[scalar-relativistic Hartree-Fock] isolated neutral Ba–Tl atom pair, head-on approach along the lowest potential curve found, at the stated c.m. energy (remark: not checked against measurements; lacks spin-orbit coupling, which matters here): distance of closest approach (at 1 eV) = 2.642 Å, distance of closest approach (at 3 eV) = 2.388 Å, distance of closest approach (at 10 eV) = 2.033 Å, distance of closest approach (at 30 eV) = 1.687 Å, distance of closest approach (at 100 eV) = 1.335 Å
[scalar-relativistic CCSD(T)] an isolated pair of neutral Co and W atoms, lowest electronic state found, head-on collision, by centre-of-mass energy (remark: not checked against measurements): distance of closest approach (at 300 eV) = 0.845 Å
[scalar-relativistic r2SCAN] isolated neutral F–Kr atom pair, head-on approach along the lowest potential curve found, at the stated c.m. energy (remark: not checked against measurements): distance of closest approach (at 1000 eV) = 0.4354 Å, distance of closest approach (at 3000 eV) = 0.284 Å
[scalar-relativistic r2SCAN] isolated neutral Fe–Ni atom pair, head-on approach along the lowest potential curve found, at the stated c.m. energy (remark: not checked against measurements): distance of closest approach (at 1 eV) = 1.583 Å, distance of closest approach (at 3 eV) = 1.500 Å, distance of closest approach (at 10 eV) = 1.341 Å, distance of closest approach (at 30 eV) = 1.149 Å, distance of closest approach (at 100 eV) = 0.920 Å, distance of closest approach (at 300 eV) = 0.715 Å
[scalar-relativistic MP2] isolated neutral Ba–Os atom pair, head-on approach along the lowest potential curve found, at the stated c.m. energy (remark: not checked against measurements; lacks spin-orbit coupling, which matters here; far from CCSD(T), as second order isn't enough): distance of closest approach (at 1 eV) = 1.860 Å, distance of closest approach (at 3 eV) = 1.803 Å, distance of closest approach (at 10 eV) = 1.671 Å
[scalar-relativistic Hartree-Fock] Ne + Ne system (two neutral atoms in free space), head-on approach along the lowest potential curve found, at the stated c.m. energy (remark: the same calculation in r2SCAN missed its lab check on noble gases' repulsion below 80 eV): distance of closest approach (at 1000 eV) = 0.3079 Å, distance of closest approach (at 3000 eV) = 0.1764 Å
[scalar-relativistic Hartree-Fock] isolated neutral Xe–W atom pair, head-on approach along the lowest potential curve found, at the stated c.m. energy (remark: not checked against measurements): distance of closest approach (at 300 eV) = 1.024 Å, distance of closest approach (at 1000 eV) = 0.758 Å, distance of closest approach (at 3000 eV) = 0.557 Å
[scalar-relativistic PBE0] isolated neutral N–Al atom pair, head-on approach along the lowest potential curve found, at the stated c.m. energy (remark: not checked against measurements): distance of closest approach (at 1000 eV) = 0.2972 Å, distance of closest approach (at 3000 eV) = 0.1675 Å
[scalar-relativistic r2SCAN] isolated neutral Cl–Bi atom pair, head-on approach along the lowest potential curve found, at the stated c.m. energy (remark: not checked against measurements): distance of closest approach (at 300 eV) = 0.876 Å, distance of closest approach (at 1000 eV) = 0.629 Å, distance of closest approach (at 3000 eV) = 0.4376 Å
[scalar-relativistic CCSD(T)] isolated neutral Ca–Nb atom pair, head-on approach along the lowest potential curve found, at the stated c.m. energy (remark: not checked against measurements): distance of closest approach (at 10 eV) = 1.605 Å, distance of closest approach (at 30 eV) = 1.347 Å, distance of closest approach (at 100 eV) = 1.055 Å, distance of closest approach (at 300 eV) = 0.812 Å, distance of closest approach (at 1000 eV) = 0.568 Å
[scalar-relativistic MP2] isolated neutral Na–Sn atom pair, head-on approach along the lowest potential curve found, at the stated c.m. energy (remark: not checked against measurements): distance of closest approach (at 1 eV) = 2.050 Å, distance of closest approach (at 3 eV) = 1.864 Å, distance of closest approach (at 10 eV) = 1.560 Å, distance of closest approach (at 30 eV) = 1.270 Å, distance of closest approach (at 100 eV) = 0.995 Å, distance of closest approach (at 300 eV) = 0.749 Å
[scalar-relativistic MP2] isolated neutral O–Se atom pair, head-on approach along the lowest potential curve found, at the stated c.m. energy (remark: not checked against measurements): distance of closest approach (at 1000 eV) = 0.4091 Å, distance of closest approach (at 3000 eV) = 0.2637 Å
[scalar-relativistic PBE0] B + B system (two neutral atoms in free space), head-on approach along the lowest potential curve found, at the stated c.m. energy (remark: not checked against measurements): distance of closest approach (at 1000 eV) = 0.1622 Å, distance of closest approach (at 3000 eV) = 0.0777 Å
[scalar-relativistic CCSD(T)] an isolated pair of neutral Li and B atoms, lowest electronic state found, head-on collision, by centre-of-mass energy (remark: not checked against measurements): distance of closest approach (at 1 eV) = 1.418 Å, distance of closest approach (at 3 eV) = 1.246 Å, distance of closest approach (at 10 eV) = 0.942 Å, distance of closest approach (at 30 eV) = 0.639 Å, distance of closest approach (at 100 eV) = 0.4126 Å, distance of closest approach (at 300 eV) = 0.2531 Å
[scalar-relativistic Hartree-Fock] isolated neutral H–Kr atom pair, head-on approach along the lowest potential curve found, at the stated c.m. energy (remark: not checked against measurements): distance of closest approach (at 1000 eV) = 0.1728 Å, distance of closest approach (at 3000 eV) = 0.0903 Å
[scalar-relativistic MP2] isolated neutral He–F atom pair, head-on approach along the lowest potential curve found, at the stated c.m. energy (remark: not checked against measurements): distance of closest approach (at 1 eV) = 1.420 Å, distance of closest approach (at 3 eV) = 1.148 Å, distance of closest approach (at 10 eV) = 0.841 Å, distance of closest approach (at 30 eV) = 0.563 Å, distance of closest approach (at 100 eV) = 0.3811 Å, distance of closest approach (at 300 eV) = 0.2484 Å
[scalar-relativistic MP2] isolated neutral Sr–Cs atom pair, head-on approach along the lowest potential curve found, at the stated c.m. energy (remark: not checked against measurements): distance of closest approach (at 1000 eV) = 0.706 Å, distance of closest approach (at 3000 eV) = 0.4986 Å
[scalar-relativistic LDA] isolated neutral Ga–Te atom pair, head-on approach along the lowest potential curve found, at the stated c.m. energy (remark: not checked against measurements): distance of closest approach (at 1000 eV) = 0.647 Å, distance of closest approach (at 3000 eV) = 0.4619 Å
[scalar-relativistic CCSD(T)] isolated neutral H–Zr atom pair, head-on approach along the lowest potential curve found, at the stated c.m. energy (remark: not checked against measurements): distance of closest approach (at 1 eV) = 1.247 Å, distance of closest approach (at 3 eV) = 1.152 Å, distance of closest approach (at 10 eV) = 0.965 Å, distance of closest approach (at 30 eV) = 0.749 Å, distance of closest approach (at 100 eV) = 0.520 Å, distance of closest approach (at 300 eV) = 0.3304 Å
[scalar-relativistic MP2] isolated neutral Co–Pb atom pair, head-on approach along the lowest potential curve found, at the stated c.m. energy (remark: not checked against measurements; lacks spin-orbit coupling, which matters here; far from CCSD(T), as second order isn't enough): distance of closest approach (at 10 eV) = 1.579 Å
[scalar-relativistic LDA] isolated neutral Si–Au atom pair, head-on approach along the lowest potential curve found, at the stated c.m. energy (remark: not checked against measurements): distance of closest approach (at 1000 eV) = 0.577 Å, distance of closest approach (at 3000 eV) = 0.4038 Å
[scalar-relativistic PBE0] isolated neutral Ti–Sb atom pair, head-on approach along the lowest potential curve found, at the stated c.m. energy (remark: not checked against measurements): distance of closest approach (at 1 eV) = 1.980 Å, distance of closest approach (at 3 eV) = 1.875 Å, distance of closest approach (at 10 eV) = 1.671 Å, distance of closest approach (at 30 eV) = 1.422 Å, distance of closest approach (at 100 eV) = 1.129 Å, distance of closest approach (at 300 eV) = 0.854 Å
[scalar-relativistic ωB97M-V] isolated neutral Se–Tl atom pair, head-on approach along the lowest potential curve found, at the stated c.m. energy (remark: not checked against measurements; lacks spin-orbit coupling, which matters here): distance of closest approach (at 1 eV) = 1.927 Å, distance of closest approach (at 3 eV) = 1.843 Å, distance of closest approach (at 10 eV) = 1.672 Å, distance of closest approach (at 30 eV) = 1.454 Å, distance of closest approach (at 100 eV) = 1.185 Å
[scalar-relativistic LDA] an isolated pair of neutral Be and Zn atoms, lowest electronic state found, head-on collision, by centre-of-mass energy (remark: not checked against measurements): distance of closest approach (at 1 eV) = 1.809 Å, distance of closest approach (at 3 eV) = 1.574 Å, distance of closest approach (at 10 eV) = 1.238 Å, distance of closest approach (at 30 eV) = 0.937 Å, distance of closest approach (at 100 eV) = 0.678 Å, distance of closest approach (at 300 eV) = 0.4824 Å